First-principles data

We ran HSE06 on Ga$_{3}$AlN$_{4}$ [P$\bar{4}$3m] (remark: doubtful: it includes the strain energy of another functional's geometry) and found that its energy of mixing from GaN and AlN in the F-43m structure is 0.940 meV/atom.